compound & symmetry & system & theory & remark & result \\
\hline
non-crystalline In–Ga–Zn oxide with [In]:[Ga]:[Zn] = 5:1:6 & - & O atom (bonded to 2 In and 2 Zn; 2.74 Å from the defect) at an O vacancy holding one H (charge +1; as H on metal; the missing O was bonded to 3 In and 1 Zn; nearest metals Zn at 2.0 Å, In at 2.3 Å, In at 2.4 Å, In at 2.8 Å and In at 2.8 Å) & HSE06 on r2SCAN geometries & such values missed their lab check; a learned potential made the glass & quadrupole coupling C_Q of ¹⁷O 2.45 MHz \\
germanium-doped 2H-MoS2 (P63/mmc) at a doping level of 7.7×10²⁰ atoms/cm³ (2.08% S-site substitution) & - & layered bulk, neutral dopants in a periodic supercell, undoped r2SCAN+rVV10 lattice parameters, without SOC & HSE06 on r2SCAN+rVV10 geometries & not checked against measurements; one dopant per cell can't show mixed charge states & number of free carriers per dopant in the host's bands 0.00 \\
m-ZrO2 & - & complex of a silicon dopant on a zirconium site and a titanium dopant on a zirconium site, charge -1, spin 1/2, about C1 symmetry, nucleus: O with 1 Ti at 2.01 Å and 2 Zr at 2.08 to 2.12 Å, 2.01 Å from the atom with the most spin & HSE06 & - & isotropic ¹⁷O hyperfine coupling a 4.35 MHz; axial ¹⁷O hyperfine coupling b (A∥ = a + 2b) -2.18 MHz; quadrupole coupling eQVzz/h of ¹⁷O -1.16 MHz; field-gradient asymmetry η 0.47; net spin on the atom (in its Voronoi cell) 0.011 electrons; net s spin on the atom (in its PAW sphere) -0.001 electrons \\
clean (110) surface of tungsten & - & C atom (bonded to 3 H and N; one of 4 alike) of intact adsorbed Hf(NEtMe)4, θ = 0.67 nm⁻² & r2SCAN on r2SCAN+rVV10 geometries & - & Bader charge of C (ground state) 0.28 e; Bader charge of C (with the core hole, counting its charge) -0.81 e; adsorbate's gain of Bader electrons with the core hole (which overstates the charge transfer) 0.55; range of the initial-state C 1s shifts over the like atoms (highest less lowest) 0.20 eV \\
solid Mg(C8H20N2)(hfac)2 (C8H20N2 has SMILES CCN(CC)CCN(C)C) & - & molecular solid, space group P21/c, 4 f.u. per primitive cell, ordered approximation to the disordered crystal & rev-vdW-DF2 & this method missed its lab check on differences between like compounds; this functional's sublimation energies depend on the pseudopotentials & sublimation enthalpy at 298 K 117.1 kJ/mol \\
zinc-blende GaAs & F-43m & complex of an oxygen dopant on an arsenic site and a tin dopant on a gallium site, charge +1, spin 1/2, about C3v symmetry, nucleus: As with 4 Ga at 2.44 to 2.46 Å, 4.81 Å from the atom with the most spin, mean of 3 alike & PBEsol on HSE06 geometries & this charge is never the stable one; the isotropic part lacks core polarization; in a test radical the isotropic part was over 25% off the all-electron value & isotropic ⁷⁵As hyperfine coupling a -1.72 MHz; axial ⁷⁵As hyperfine coupling b (A∥ = a + 2b) 1.56 MHz \\
rearranged form of amorphous HfO2 with F, then modified (O replaced by 2 F: 2.5 per nm²) & - & recoil ejection of HfF4 from the surface, kick along the outward normal to the group HfF4 as a whole with ligands that it shared with its neighbours, which has 1 Hf-F, 1 Hf-O and 3 F-Hf bonds to the surface and whose Hf lies 1.86 Å below the highest atom, 1.19 nm² cell at 0 K, one trajectory after a recoil of 9.157 eV & r2SCAN molecular dynamics & may be off, as the trajectory didn't conserve energy well; a learned potential made the glass & magnetic moment within the HfF4's atomic spheres (at 20.04 fs) 0.00 μB; magnetic moment within the HfF4's atomic spheres (at 44.04 fs) 0.00 μB; magnetic moment within the HfF4's atomic spheres (at 74.04 fs) 0.00 μB; magnetic moment within the HfF4's atomic spheres (at 116.04 fs) 0.00 μB; magnetic moment within the HfF4's atomic spheres (at 167.04 fs) 0.00 μB; magnetic moment within the HfF4's atomic spheres (at 224.04 fs) 0.00 μB \\
clean C54-TiSi2(001) & - & C atom (bonded to 3 H and C; one of 3 alike) of intact adsorbed SiH3(NiPr2), θ = 0.64 nm⁻² & r2SCAN on r2SCAN+rVV10 geometries & the thin slab distorts; the surface is metastable, as it has a lower form; a bond of the surface opens; the hole is probably overscreened in this small cell; a charge-transfer final state, so the main line may lie higher & Bader charge of C (with the core hole, counting its charge) -1.11 e; adsorbate's gain of Bader electrons with the core hole (which overstates the charge transfer) 0.43 \\
AlN(0001), with three F for every four top Al atoms & - & C atom (bonded to H and 2 C; C-C 1.39 Å) of intact adsorbed aniline, coverage 1.00 per nm² & r2SCAN ΔSCF on r2SCAN+rVV10 geometries & not checked against measurements; the slab has an unscreened polarization field; a bond of the surface opens & core-level C 1s binding-energy shift (relative to C bonded to H and 2 C in gaseous aniline, 1.39 and 1.39 Å from its heavy neighbours) 1.12 eV; initial-state part of the C 1s shift (relative to C bonded to H and 2 C in gaseous aniline, 1.39 and 1.39 Å from its heavy neighbours) 2.22 eV; final-state (screening) part of the C 1s shift (relative to C bonded to H and 2 C in gaseous aniline, 1.39 and 1.39 Å from its heavy neighbours) -1.10 eV \\
the aqueous cleavage of the Si-N bond of Si(OH)3-NHSi(OH)3 (a cluster model of silicon nitride) by water (helped by NH3) & - & 3 further explicit waters, etchant at 1 mol/L, associative path & ωB97M-V/SMD//B3LYP-D4 & this method missed its lab check & Gibbs energy of the reactant complex relative to the separated reactants (25 °C) 12.8 kJ/mol; Gibbs energy of the first transition state relative to the separated reactants (Si-O forms and H transfer, 25 °C) 54.7 kJ/mol; Gibbs energy of the first intermediate relative to the separated reactants (adduct, 25 °C) 41.1 kJ/mol; Gibbs energy of the second transition state relative to the separated reactants (H transfer, 25 °C) 59.9 kJ/mol; Gibbs energy of the second intermediate relative to the separated reactants (adduct, 25 °C) 23.5 kJ/mol; Gibbs energy of the third transition state relative to the separated reactants (Si-N breaks, 25 °C) 26.1 kJ/mol \\
an interstitial N2 molecule in amorphous Ga-Zn oxide (Ga:Zn = 1:5) & - & - & HISS & a learned potential made the glass; not checked against measurements; a lower hop is often missed; one hop doesn't show how mobile it is & standard deviation over sites beside voids of the lowest single-hop barrier (charge 0, N2 moves to another place) 0.56 eV \\
F⁻(aq) cleavage of Si-O in Si(CH2NH2)(OH)2-OSiH3, a model cluster for a low-k film or a monolayer of silane & - & plus 3 explicit H2O, etchant conc. 1 M, proceeding associatively & PBE0-D3(BJ)/SMD//B3LYP-D4 & this method missed its lab check & Gibbs energy of the reactant complex relative to the separated reactants (25 °C) 6.2 kJ/mol; Gibbs energy of the first transition state relative to the separated reactants (Si-F forms, 25 °C) 36.8 kJ/mol; Gibbs energy of the intermediate relative to the separated reactants (adduct, 25 °C) 29.3 kJ/mol; Gibbs energy of the second transition state relative to the separated reactants (Si-O breaks, 25 °C) 56.6 kJ/mol; Gibbs energy of the product complex relative to the separated reactants (25 °C) 17.6 kJ/mol \\
non-crystalline In–Ga–Zn oxide with [In]:[Ga]:[Zn] = 1:4:1 & - & O atom (bonded to 1 In and 2 Ga; 3.01 Å from the defect) at an O vacancy holding two H (charge +2; as one H on metal and a hydroxyl; the missing O was bonded to 1 In, 1 Ga and 1 Zn; nearest metals Ga at 2.0 Å, In at 2.2 Å, Zn at 2.2 Å, Ga at 3.2 Å and Ga at 3.8 Å) & r²SCAN & such values missed their lab check; a learned potential made the glass & quadrupole coupling C_Q of ¹⁷O 5.14 MHz; field-gradient asymmetry η 0.25 \\
amorphous Ga-Zn-O with Ga:Zn = 2:1 & - & O atom (bonded to 2 Ga and 1 Zn at 1.83 to 1.95 Å) (the lower in coupling of 2 such), pristine, quenched model 5 & r²SCAN & such values missed their lab check; a learned potential made the glass & quadrupole coupling C_Q of ¹⁷O -4.35 MHz; field-gradient asymmetry η 0.81 \\
CdSe & P63mc & wurtzite structure, in shear on (10-10) along [-12-10], other stresses relaxed & PBEsol & the same calculation in r2SCAN missed its lab check & ideal shear strength (first peak of the true stress) 2.23 GPa \\
gaseous TaCl4(hfac) & - & name: tetrachloro(hexafluoroacetylacetonato)tantalum & G0W0@ωB97X-D3(BJ)//ωB97X-D3(BJ) & not checked against measurements & binding energy of occupied level 25 (counted from the highest, with levels of like energy grouped) 21.8 eV; binding energy of occupied level 26 (counted from the highest, with levels of like energy grouped) 22.8 eV; binding energy of occupied level 27 (counted from the highest, with levels of like energy grouped) 24.5 eV; binding energy of occupied level 28 (counted from the highest, with levels of like energy grouped) 24.8 eV; binding energy of occupied level 29 (counted from the highest, with levels of like energy grouped) 25.4 eV; binding energy of occupied level 30 (counted from the highest, with levels of like energy grouped) 25.5 eV \\
reaction Sc(MeCp)3* → Sc(MeCp)2* + (MeCp)* on Al/Sc-terminated Al3Sc(111) precovered with 2.5 CH3CH(CH2)CH3 per nm² & - & cell cross-section 2.03 nm^2 & r2SCAN+rVV10//rev-vdW-DF2 & the same calculation in rev-vdW-DF2 missed its lab check on clean surfaces' barriers; the barrier may be too high, as the path starts above the reactants' lowest state; only an estimate, as no saddle converged; the clean surface's value is doubtful & energy of the transition state less that on the clean surface, both relative to the gas 0.59 eV \\
ZB ZnS(110) at a coverage of 1 H2S per top-layer Zn (2/3 as H2S*, 1/3 as SH* + H*) & - & band of the Zn-S stretch of SH bonded to Hf and Zn (mixed with the antisymmetric Hf-Cl stretch of Cl bonded to Hf; 2 modes per cell) at the reacting site after the step S-H* + HfCl4 → S-HfCl3* + HCl, supercell cross-section 1.2 nm² & PBEsol & the product may have lower forms & harmonic wavenumber (intensity-weighted mean) 316 cm-1 \\
amorphous In-Ga-O with In:Ga = 1:1 & - & O atom (bonded to 4 In at 2.16 to 2.27 Å), pristine, quenched model 8 & r²SCAN & such values missed their lab check; a learned potential made the glass & quadrupole coupling C_Q of ¹⁷O 2.71 MHz; field-gradient asymmetry η 0.31 \\
NiCp(NO) adsorbed on Al-terminated NiAl(100) & - & - & rev-vdW-DF2 & this method missed its lab check on binding energies; an adsorbate's ring lies on the surface, and has nearly left its metal & harmonic free energy of adsorption at 10 Pa (200 °C) -2.51 eV; harmonic free energy of adsorption at 10 Pa (300 °C) -2.22 eV; harmonic free energy of adsorption at 10 Pa (400 °C) -1.94 eV \\
HfZrO4 & Pc & complex of a strontium dopant on a hafnium site and a titanium dopant on a hafnium site, polar orthorhombic phase, alternating Hf/Zr (001) layers, charge state -2 & r²SCAN & - & Bader charge of O (one atom 1.0 Å from the defect's centre) -1.19 e; Bader charge of O (one atom 2.3 Å from the defect's centre) -1.30 e; Bader charge of O (mean over 2 atoms 2.5 Å from the defect's centre) -1.31 e; Bader charge of O (one atom 2.6 Å from the defect's centre) -1.31 e; Bader charge of O (one atom 2.8 Å from the defect's centre) -1.31 e; Bader charge of O (mean over 2 atoms 3.1 Å from the defect's centre) -1.34 e \\
gas-phase dissociation AlMe2(iPr-amd)⁻ → AlMe2⁻ + iPr-amd & - & iPr-amd: N,N'-diisopropylacetamidinato & ωB97M-V//ωB97X-D3(BJ) & not checked against measurements; the ion is at best metastable; a dipole-bound anion wouldn't show in this basis & dissociation energy at 0 K 3.74 eV \\
an O vacancy holding one H in amorphous In-Y oxide (In:Y = 5:1) & - & charge -1, with H bonded to In at 2.02 Å, Y at 2.20 Å, Y at 2.25 Å, In at 2.30 Å, and 2.60 Å from the nearest O & r²SCAN & a learned potential made the glass; this method's wavenumbers just missed their lab check & highest harmonic wavenumber of H 1265 cm-1; Bader charge of H -0.62 e \\
SiH3N(CH3)2 on Ru/Si-terminated CsCl-type RuSi(110) precovered with 7.2 Cl atoms per square nanometre & - & cell cross-section 0.97 nm^2 & optB88-vdW//rev-vdW-DF2 & the same calculation in rev-vdW-DF2 missed its lab check on clean surfaces; the surface itself rearranges; the layer rearranges into a higher form than its reference, and a lower one may exist; it may split as it lands & change in adsorption energy from the clean surface (positive if weaker) 0.67 eV \\